## adsorbed 4-atom Sb cluster on hydroxylated monoclinic-phase HfO₂(1̄11) carrying 2.3 terminal and 2.3 bridging OH per nm², unreacted adsorbed state
r2SCAN+rVV10 results
remark: this method missed its lab check; the flat form isn't level
heaped or upright form energy, taken relative to the flat-lying form: -0.93 eV

## one-third dissociated H₂S monolayer on zinc-blende ZnS(110) (one molecule per surface Zn, fragments SH and H), gain peak (mostly the S-H stretch of weakly hydrogen-bonded SH2 bonded to Zn; the higher in wavenumber of 2 such) in the infrared difference spectrum (after less before, reacting groups only, field normal to the surface, 20 cm-1 line width) of the step S-H* + MoO2Cl2 → S-MoO2Cl* + HCl, simulation cell of 1.2 nm²
r2SCAN+rVV10 results
remark: not checked against measurements; the product may have lower forms
increase in I_IR per cell, reported as one line of the same peak amplitude: 3.8 km/mol

## 2×2 adatom structure of clean Ge(111), reaction NH3(g) → NH2* + H* (dissociative adsorption; NH2 goes to the Ge adatom and H to the Ge rest atom) at an adatom and the nearest rest atom (bare Ge and bare Ge), surface supercell of 1.66 nm²
r2SCAN+rVV10 results
d_N-Ge (new bond, final state): 1.85 Å
d_H-Ge (new bond, final state): 1.54 Å

## amorphous InGaZnO4 (cooled at 3 K/ps), Ga atom (neighbours O at 1.85, 1.88, 1.92, 1.94 and 2.23 Å; nearest metal Zn at 2.91 Å; 2.34 Å from the defect) at an O vacancy (charge +2; the missing O was bonded to 2 In and 1 Ga; nearest metals Ga at 2.3 Å, In at 2.5 Å, Zn at 2.6 Å, In at 2.9 Å and Zn at 3.2 Å)
LAK on r2SCAN geometries results
remark: such values missed their lab check; a learned potential made the glass; includes a lasting rearrangement of the glass
nuclear quadrupole coupling constant C_Q of ⁷¹Ga: -28.9 MHz
η_Q: 0.48

## the reaction HN(CH3)2* → N(CH3)2* + H* on Mo/Si-terminated tetragonal MoSi2(110)
r2SCAN+rVV10//rev-vdW-DF2 results
remark: not checked against measurements
reaction energy for separately adsorbed reactants and products: 0.44 eV

## amorphous In-Zn-O with In:Zn = 1:1, Zn atom (bonded to 4 O; 3.76 Å from the defect) at an O vacancy with one H 4.6 Å away (charge -1; as H on metal; the missing O was bonded to 3 In and 1 Zn; the metals nearest to the vacant site are In at 1.7 Å, In at 2.3 Å, In at 2.5 Å, In at 2.5 Å and Zn at 3.5 Å)
HSE06 on r2SCAN geometries results
remark: such values missed their lab check; a learned potential made the glass; it may ionize in a larger cell; metals trap two of the electrons, and in HSE06 such forms are almost never as stable as charge +1
⁶⁷Zn quadrupolar coupling constant C_Q: 26.0 MHz

## interstitial Mo solute atom in hydrogenated amorphous silicon carbonitride SiCN:H (21% H), most stable site in each amorphous cell, cell-averaged
HSE06 on r2SCAN geometries results
remark: not checked against measurements; the glass is a bond-switching model; the guest binds to a flaw of the glass in some cells; inside a band
(4+/3+) CTL above the VBM: -0.62 eV

## GaP in F-43m, C on Ga's site at the coherent twin boundary on (111), a rotation twin, charge +1
r2SCAN (VASP) results
remark: not checked against measurements; uncertain by about 0.005 eV from the potential step across the fault
dopant segregation energy at the site closest to the fault plane, taken from the side of the polar fault with the lower dopant energy, negative values meaning segregation is favored: 0.049 eV
dopant segregation energy at the most favorable site near the fault, taken from the side of the polar fault with the lower dopant energy, negative values meaning segregation is favored: -0.032 eV

## SiH3Cl adsorbed on Co/Si-terminated CoSi(100) precovered with 8.5 Cl per nm², 1.17 nm² cell
RPBE//rev-vdW-DF2 results
remark: the same calculation in rev-vdW-DF2 missed its lab check on clean surfaces; the surface itself rearranges; an adsorbed state may be short-lived; it may split as it lands; it binds differently on the clean surface
change in adsorption energy relative to the clean surface (positive = weaker binding): 0.87 eV

## amorphous In-Zn oxide (In:Zn = 2:1), In atom (bonded to 5 O; 3.94 Å from the defect) at interstitial H (charge +1; as a hydroxyl; nearest metals In at 2.6 Å, In at 2.6 Å, In at 2.9 Å, In at 3.4 Å and In at 3.5 Å)
LAK on r2SCAN geometries results
remark: such values missed their lab check, which had only other elements; a learned potential made the glass
indium-115 quadrupolar coupling C_Q: -153 MHz

## amorphous In-Zn-O with In:Zn = 1:5, O atom (bonded to 3 In and 1 Zn; 2.95 Å from the defect) at an O vacancy holding two H (charge +2; as one H on metal and a hydroxyl; the missing O was bonded to 2 In and 2 Zn; nearest metals Zn at 1.8 Å, In at 2.4 Å, In at 2.4 Å, Zn at 2.8 Å and Zn at 3.6 Å)
DFT-r2SCAN results
remark: such values missed their lab check; a learned potential made the glass
nuclear quadrupole coupling constant C_Q of ¹⁷O: 2.41 MHz
η_Q: 0.87

## shorted metal-insulator-metal capacitor with MoSi₂(110) electrodes and a wurtzite Al₀.₈₆B₀.₁₄N(0001) dielectric, 8 cation planes thick, ordered alloy with zigzag chains of the rarer cation, tetragonal MoSi2 strained to fit the film, abrupt single-domain model, planes counted from the interface that the polarization points away from
r2SCAN+rVV10 results
remark: not checked against measurements; an electrode reconstructed
Fermi-level density of states of cation layer 1: 0.0021 per eV per cation
Fermi-level density of states of cation layer 2: 0.00023 per eV per cation
Fermi-level density of states of cation layer 3: 2.8e-05 per eV per cation
Fermi-level density of states of cation layer 4: 7.7e-06 per eV per cation
Fermi-level density of states of cation layer 5: 3e-05 per eV per cation
Fermi-level density of states of cation layer 6: 0.00040 per eV per cation